Task: estimate the PET-OMat-S (machine-learned potential) result for NiBiP (#29).
Answer: cell volume per atom 19 Å3/atom

Task: estimate the PBE+D3(BJ) result for ordered In0.5Ga0.5Se0.5Te0.5 (#160).
Answer: cell volume per atom 29 Å3/atom

Task: estimate the PET-MAD-S 1.6 (machine-learned potential) result for ordered ZnS0.5Se0.5 (#160).
Answer: cell volume per atom 21 Å3/atom

Q: What does MACE-MPA-0 (machine-learned potential) give for Hf6AgBi2 (#189)?
A: The cell volume per atom is 22 Å3/atom.